DFT results

MgY2Ni9 (No. 160) by HSE06 -> DOS near EF (about ±0.4 eV) 0.270 states/eV per atom, spin polarisation in the vicinity of the Fermi level 11.98 %, max. atomic spin moment ms 0.732 Bohr magnetons
Ta5MoN6 (No. 157), H_{i}⁰ defect, 36-atom supercell by r2SCAN+SOC -> DOS near EF (about ±0.4 eV) 0.330 states/eV per atom